Computed values

InGaP (50% In)/GaAsP (31.25% P), (001) orientation, at the in-plane lattice constant of GaAs was studied in HSE06 + SOC, where its CBO (second layer − the first layer) equals -0.011 eV, its VBO (first layer − the second layer) equals -0.379 eV, its calculated band gap Eg of the first layer equals 1.940 eV and its calculated band gap Eg of the second layer equals 1.550 eV. β-Al0.5In0.5GaO3/β-(Al0.75In0.25)2O3, (−201) orientation, at the in-plane lattice constant of β-Al0.5In0.5GaO3 was studied in a dielectric-dependent hybrid + SOC, where its CBO (second layer − the first layer) equals 0.802 eV, its calculated band gap Eg of the first layer equals 4.688 eV and its calculated band gap Eg of the second layer equals 5.996 eV.